V_O + F near the interface of m-HfO₂(001) on amorphous SiO₂, 6.2 Å into the amorphous SiO2 from interface 1
functional: HISS
remark: one site in one model; the same calculation in HSE06 missed its lab check
(+1/-1) charge transition level above the VBM of monoclinic HfO₂: 5.16 eV